Within DFT (r2SCAN), CaMo2O6 in C2/m, no. 12 is found to have an average nearest-neighbor distance around Mo (CN = 5) of 1.928 angstrom.